DFT results

Within r2SCAN+rVV10, a P atom (bonded to 3 H, and to Ge of the surface) of intact adsorbed PH3 on bare Ge(100) p(2×2) surface with tilted dimers (coverage 0.78 per nm²) is found to have a bond length P-H of 1.41 Å, a bond length P-Ge (to the surface) of 2.39 Å and a height above the adsorbate-free surface's top heavy atom of 1.4 Å.